rhombohedral In4Ga3P7 (R3m), P-site Ge (Ge_{P}) (site 7 of 7), 1/21 substitution / r2SCAN / ΔE_sub: 1.66 eV
monoclinic MgZnSSe (Cm), Zn-site Cu (Cu_{Zn}) (site 1 of 3), 1/9 substitution / r2SCAN / ΔE_sub: 1.91 eV
rhombohedral aluminum carbide (R-3m), C-site Cl (Cl_{C}) (6-fold site), 1/21 substitution / PBEsol+D3(BJ) (remark: doubtful: it includes the strain energy of another functional's geometry) / ΔE_sub: 2.86 eV
platinum (Pt), substitutional Pb (Pb_{Pt}), 1/27 substitution / r2SCAN+rVV10 (remark: doubtful) / ΔE_sub: 0.00 eV
rhombohedral bismuth (R-3m), substitutional Y (Y_{Bi}), 1/32 substitution / PBEsol / ΔE_sub: -1.03 eV
cubic TiFe2Ir (F-43m), Ir-site Ag (Ag_{Ir}), 1/8 substitution / r2SCAN (remark: doubtful) / ΔE_sub: 2.52 eV
fluorite-type AuIn2, Au-site As (As_{Au}), 1/8 substitution / PBEsol (remark: doubtful) / ΔE_sub: 0.96 eV
orthorhombic CuBSSe (I212121), B-site Al (Al_{B}), 1/10 substitution / TM (remark: doubtful: it includes the strain energy of another functional's geometry) / ΔE_sub: -1.39 eV
half-Heusler TiPtGe, Ge-site Mo (Mo_{Ge}), 1/8 substitution / optB88-vdW / ΔE_sub: 4.03 eV
tetragonal MgMn5O8 (I-4m2), Mn-site Re (Re_{Mn}) (site 1 of 2), 1/10 substitution / PBEsol (remark: not the ground state) / ΔE_sub: 3.74 eV
cubic TiFeCo4 (F-43m), Co-site Ni (Ni_{Co}), 1/16 substitution / PBEsol (remark: doubtful) / ΔE_sub: -0.01 eV
tetragonal TaIr (I41/amd), Ta-site Nb (Nb_{Ta}), 1/18 substitution / PBEsol / ΔE_sub: 0.13 eV
hexagonal barium nickelate (BaNiO3) (P63mc), Ba-site Cs (Cs_{Ba}), 1/6 substitution / PBEsol / ΔE_sub: 4.46 eV
MnHfF6 (Fm-3m), Nb substituting for Hf, 1 in 4 / r2SCAN+rVV10 (remark: doubtful: the run may have ended in a false, metastable or unconverged electronic or spin state) / ΔE_sub: 4.42 eV
hexagonal TiMo3Se8 (P-6m2), Se-site As (As_{Se}) (site 2 of 4), 1/24 substitution / PET-MAD-S 1.6 (machine-learned potential) (remark: doubtful: it includes the strain energy of another functional's geometry) / ΔE_sub: 1.08 eV
L12 NbRu3, Ru-site Zr (Zr_{Ru}), 1/24 substitution / MS-PBEl (remark: doubtful: it includes the strain energy of another functional's geometry) / ΔE_sub: 0.28 eV
orthorhombic IrGaAl4 (Fddd), Ir-site Ru (Ru_{Ir}), 1/4 substitution / PET-OMat-S (machine-learned potential) / ΔE_sub: 1.20 eV
cubic chromium (Cr) (Pm-3n), substitutional Mo (Mo_{Cr}) (14-fold site), 1/32 substitution / PBEsol / ΔE_sub: 0.41 eV
trigonal Ba3TiSn2O9 (P-3m1), Sn-site Ga (Ga_{Sn}), 1/4 substitution / LDA (remark: doubtful: it includes the strain energy of another functional's geometry) / ΔE_sub: 1.56 eV
hexagonal TiNiSi (P-62m), Si-site Ga (Ga_{Si}) (next to 3 Ni and 6 Ti), 1/9 substitution / BEEF-vdW / ΔE_sub: 1.14 eV
monoclinic CuZnP2O7 (C2), O-site N (N_{O}) (site 1 of 4), 1/28 substitution / BEEF-vdW (remark: doubtful: it includes the strain energy of another functional's geometry) / ΔE_sub: 4.32 eV
trigonal Mg6Pd2Cu (P-3m1), Cu-site Au (Au_{Cu}), 1/4 substitution / PET-OMat-S (machine-learned potential) / ΔE_sub: -1.09 eV
Mn2Zn5Ga (Pbam), Hg substituting for Ga, 1 in 4 / PET-OMat-S (machine-learned potential) / ΔE_sub: 0.96 eV
KNaTl2O2 (Cm), Pb substituting for Tl (site 1 of 2), 1 in 12 / PET-OMat-S (machine-learned potential) / ΔE_sub: 0.02 eV
cubic CaMgAg4 (F-43m), Mg-site Li (Li_{Mg}), 1/4 substitution / HSE06 (remark: doubtful: it includes the strain energy of another functional's geometry) / ΔE_sub: 0.00 eV
cubic CoPt7 (Fm-3m), Co-site Ir (Ir_{Co}), 1/4 substitution / r2SCAN (remark: doubtful) / ΔE_sub: 1.51 eV
monoclinic Pt4S4Se3Te (Pm), S-site Bi (Bi_{S}) (site 3 of 4), 1/8 substitution / rVV10 / ΔE_sub: 0.60 eV
CdHg2STe2 (Imm2), Sb substituting for Hg (next to 4 Te), 1 in 10 / r2SCAN / ΔE_sub: 1.72 eV
MgCd3Hg3S7 (P1), Al substituting for Hg (site 1 of 3), 1 in 6 / r2SCAN+D3(BJ)+SOC (remark: doubtful: it includes the strain energy of another functional's geometry) / ΔE_sub: -1.56 eV
monoclinic Sc3Au2Ga4 (C2/m), Ga-site Zn (Zn_{Ga}) (next to 1 Au and 2 Ga), 1/16 substitution / r2SCAN / ΔE_sub: 0.16 eV
Hf3Sn2S7Se3 (P3m1), As substituting for Se (site 3 of 3), 1 in 9 / SevenNet-l3i5 (machine-learned potential) (remark: doubtful: it includes the strain energy of another functional's geometry) / ΔE_sub: 0.94 eV
TaNbRu4Rh2 (P4/mmm), W substituting for Nb, 1 in 4 / SevenNet-0 (machine-learned potential) / ΔE_sub: 0.49 eV